Crystal & System & Theory & Remark & μ_cell(after adsorption) − μ_cell(before adsorption), positive for the positive end outward [e Å] & Zero-point correction to the adsorption energy, ΔE_ZPE [eV] & Harmonic entropy change of adsorption, ΔS_ads(250 °C, 1 bar) [J/(mol K)] \\
\hline
amorphous SiO₂ surface with an OH density of 4.1 nm⁻² & H2 adsorbed on a full inhibitor layer of hexamethyldisilazane (bound by SiMe3(NHSiMe3) + H* → SiC3H9* + SiC3H11N; 2.8 per nm²), 1.45 nm² of surface per supercell & r2SCAN+rVV10 & one patch of a glass that a learned potential made; the slab has a lower form & 0.00 & 0.02 & -43 \\